Simulation summary

complex of one oxygen vacancy and 2 hydrogen atoms near the a-Al<sub>2</sub>O<sub>3</sub>/a-InGaZnO<sub>4</sub> interface, d<sub>int</sub> = 1.6 Å (in a-InGaZnO<sub>4</sub>, from interface #2) / TASK (remark: one site in one model; one charge is only metastable; the passivant doesn't stay bonded at the defect; the same calculation in HSE06 missed its lab check) / Fermi level above the amorphous InGaZnO<sub>4</sub> VBM at which charge states +2 and +1 have equal formation energy: 3.73 eV
oxygen-vacancy–sulfur complex near the interface of an amorphous HfO<sub>2</sub> film on amorphous InGaZnO<sub>4</sub>, d<sub>int</sub> = 0.8 Å (in a-InGaZnO<sub>4</sub>, from interface #1) / HISS (remark: one site in one model; the glass itself may hold the carrier; the passivant doesn't stay bonded at the defect; includes a wider rearrangement of the stack; the same calculation in HSE06 missed its lab check) / Fermi level above the amorphous InGaZnO<sub>4</sub> VBM at which charge states +4 and +2 have equal formation energy: 2.75 eV
an O vacancy with 2 N in place of 2 O beside it near the interface of amorphous SiO2 on amorphous InGaZnO4 (model 2), 1.2 Å into the amorphous InGaZnO4 from interface 1 / r2SCAN meta-GGA (remark: one site in one model; a metastable level in HSE06; the glass itself may hold the carrier; includes a wider rearrangement of the stack; the same calculation in HSE06 missed its lab check) / Fermi level above the amorphous InGaZnO<sub>4</sub> VBM at which charge states +3 and +2 have equal formation energy: 0.33 eV